DFT results

Formula & Symmetry & Case & Functional & Remark & Result \\
\hline
bixbyite Y2O3 exposing an adsorbate-free (111) plane & - & surface Y atom (bonded to 5 O, and to 2 O of the adsorbate; 1.1 Å below the adsorbate-free surface's top heavy atom) beside reacted acetylacetone (enol) (split into C5H7O2 (on Y) and H (on O)), surface coverage 0.52 nm⁻² & r2SCAN on r2SCAN+rVV10 geometries & other products may be lower & net Bader charge of the yttrium atom in the ground state 2.24 e; Bader charge of Y with the core hole (hole charge included) 2.56 e \\
yttrium interstitial in amorphous W50Si20N30 & - & starting positions at the largest voids, after relaxation, mean over sites & DFT (r2SCAN) & a learned potential made the glass & QTAIM charge of Y at the saddle point of the hop with the smallest migration barrier 1.71 e; Y Bader volume in the transition state for the lowest-barrier migration hop 13.8 Å³; magnetic moment of Y at the easiest hop's saddle 0 Bohr magnetons; distance between Y and the closest neighboring atom at the saddle point of the lowest-barrier jump 2.22 Å \\
yttrium interstitial in amorphous Ta50Si20N30 & - & starting positions at the largest voids, after relaxation, mean over sites & DFT (r2SCAN) & a learned potential made the glass & Bader effective charge of Y at its stable site, positive for electron loss 1.66 e; Bader atomic volume of Y in the relaxed resting position 13.3 Å³; local moment on the Y atom at its resting site 0 Bohr magnetons; nearest-neighbor distance of Y in the relaxed structure 2.30 Å \\
titanium trialuminide & I4/mmm, tetragonal & Y_Ti & DFT (r2SCAN) & - & net Bader charge of yttrium 1.13 e; local magnetic moment on Y 0 Bohr magnetons; Ω_rel 15.6 Å³; minimum Y-Al distance 2.81 Å \\
an extra Y atom in amorphous Ti47N33O20 & - & relaxed from the largest voids, mean over sites & DFT (r2SCAN) & a learned potential made the glass & QTAIM charge of Y at the saddle point of the hop with the smallest migration barrier 1.97 e; Y Bader volume in the transition state for the lowest-barrier migration hop 12.8 Å³; magnetic moment of Y at the easiest hop's saddle 0 Bohr magnetons; distance between Y and the closest neighboring atom at the saddle point of the lowest-barrier jump 2.15 Å \\
Y atom inserted into amorphous SiOCN containing 11% H & - & charge: +1, configurational average over supercells & DFT (r2SCAN) & the glass is a bond-switching model & Bader charge of yttrium (Y) at the saddle point of the diffusion hop 2.13 e; total spin moment at the transition state (TS) of the hop 0.0 Bohr magnetons; distance between Y and the closest neighboring atom in the activated state of migration 1.99 Å; strain energy of the glass at the transition state of migration 7.09 eV \\